| crystal | system | functional | remark | result |
|---|---|---|---|---|
| the reaction HCOOH* → HCOO* + H* on Ru(10-15) precovered with 8.9 CO per nm² | 1.35 nm² cell | r2SCAN+rVV10//rev-vdW-DF2 | the same calculation in rev-vdW-DF2 missed its lab check on clean surfaces' barriers; the search may have missed a lower arrangement of the layer | reverse activation energy relative to the separately adsorbed products 1.08 eV; transition-state energy relative to that on the clean surface, both referenced to the gas phase 0.33 eV |
| HCOOH(ads) → COOH(ads) + H(ads) on Mo(321) at a Cl precoverage of 7.2 nm⁻² | A = 1.11 nm² | optB88-vdW//rev-vdW-DF2 | the same calculation in rev-vdW-DF2 missed its lab check on clean surfaces' barriers; the barrier may be too high, as the path starts above the reactants' lowest state | reverse activation energy relative to the separately adsorbed products 1.11 eV; transition-state energy relative to that on the clean surface, both referenced to the gas phase 1.01 eV |
| the reaction H2O* + O* → 2 OH* on Si-terminated NbSi2(10-12) precovered with 13.7 O per nm² | 1.53 nm² cell | optB88-vdW//rev-vdW-DF2 | the same calculation in rev-vdW-DF2 missed its lab check on clean surfaces' barriers; the surface itself rearranges; the layer has a lower arrangement that the search missed; the layer rearranges into a higher form than its reference, and a lower one may exist; may include a further rebuilding of the surface; the barrier may be too low, as DFT didn't follow the whole path | reverse activation energy relative to the separately adsorbed products 3.03 eV |
| dissociation of adsorbed CH3OH into adsorbed CH3 and adsorbed OH on Ir(111) bearing 1.9 acetylacetonate ligands per nm² | 1.61 nm² cell, acac: acetylacetonate | RPBE//rev-vdW-DF2 | the barrier may be too high, as the path starts above the reactants' lowest state; only an estimate, as no saddle converged | reverse activation energy relative to the separately adsorbed products 2.35 eV; Ea,app (from the gas-phase reactant) 2.25 eV |
| HCOOH* → CHOH* + O* on Rh(211) already carrying 2.8 × 10¹⁴ CH2CHCH2/cm² | A = 1.07 nm² | optB88-vdW//rev-vdW-DF2 | the same calculation in rev-vdW-DF2 missed its lab check on clean surfaces' barriers; the layer rearranges into a higher form than its reference, and a lower one may exist; the barrier may be too high, as the path starts above the reactants' lowest state | reverse activation energy relative to the separately adsorbed products 0.93 eV |
| Cl elimination from adsorbed SiH3Cl to adsorbed SiH3 on Si-terminated IrSi(011) (lattice axes b < a < c) carrying 7.6 preadsorbed Si/nm² | A = 1.57 nm² | r2SCAN+rVV10//rev-vdW-DF2 | the same calculation in rev-vdW-DF2 missed its lab check on clean surfaces' barriers; the surface itself rearranges | reverse activation energy relative to the separately adsorbed products 1.73 eV |
| the reaction SiH4* + Cl* → SiH3* + HCl* on Ni-terminated δ-Ni2Si(100) (axes b < a < c) precovered with 5.7 Cl per nm² | 1.05 nm² cell | optB88-vdW//rev-vdW-DF2 | the same calculation in rev-vdW-DF2 missed its lab check on clean surfaces' barriers; an adsorbed state may be short-lived; the barrier may be too high, as the path starts above the reactants' lowest state | reverse activation energy relative to the separately adsorbed products 1.26 eV |
| the reaction Ni(dmap)2* → Ni(dmap)* + dmap* on Ni/Si-terminated NiSi(111) precovered with 10.4 O per nm² | 1.54 nm² cell, dmap: 1-dimethylamino-2-propoxide | optB88-vdW//rev-vdW-DF2 | the same calculation in rev-vdW-DF2 missed its lab check on clean surfaces' barriers; the surface itself rearranges; the layer rearranges into a lower form than its reference; the layer has a lower arrangement that the search missed; the barrier may be far too high, as the path may not begin at the reactant's lowest pose; counts from the reactant's rearranged layer; the top may be too high, as its layer is in a higher form than the reactant's; may include a further rebuilding of the surface; a lower path may have been missed | reverse activation energy relative to the separately adsorbed products 4.82 eV |